TiN(111), with a full layer of O in the places of the next N, and H on one O in three, carrying the product of O-H* + Mo(MeCp)(CO)2(NO) → O-Mo(CO)2(NO)* + MeCpH, H2 adsorbed, 0.93 nm² cell / optB88-vdW//r2SCAN+rVV10 (remark: not checked against measurements) / energy change on adsorption of the intact molecule (negative if bound): -0.13 eV
amorphous HfO2 with 6.7 OH per 100 Å² of surface, HfCl4 adsorbed on a full inhibitor layer of octylphosphonic acid (bound by OctPO3H2 + OH* → PC8H17O3* + H* + H2O; 5.0 per nm²), less one molecule per cell,, 1.19 nm² cell / r2SCAN+rVV10 (remark: not checked against measurements; includes a rearrangement of the surface; one patch of a glass that a learned potential made; the reference layer relaxed to a lower form) / energy change on adsorption of the intact molecule (negative if bound): -1.62 eV
fluorine-functionalized amorphous SiO2 at a coverage of 4.1 F/nm², (1-ethyl-1,4-cyclohexadiene)(ethylbenzene)ruthenium adsorbed, 1.45 nm² cell / HSE06-D3(BJ)//r2SCAN+rVV10 (remark: not checked against measurements; crowded by its periodic images; one patch of a glass that a learned potential made; the slab has a lower form) / energy change on adsorption of the intact molecule (negative if bound): -0.96 eV
clean (111) facet of Cu, RuO4 adsorbed on a full inhibitor layer of butyltrihydroxysilane (bound by Si(nBu)(OH)3 → SiC4H11O3* + ½ H2; 5.4 per nm²), less one molecule per cell,, 1.48 nm² cell / optB88-vdW//r2SCAN+rVV10 (remark: not checked against measurements; includes a rearrangement of the surface; it binds more strongly between the inhibitors; the reference layer relaxed to a lower form) / energy change on adsorption of the intact molecule (negative if bound): -0.88 eV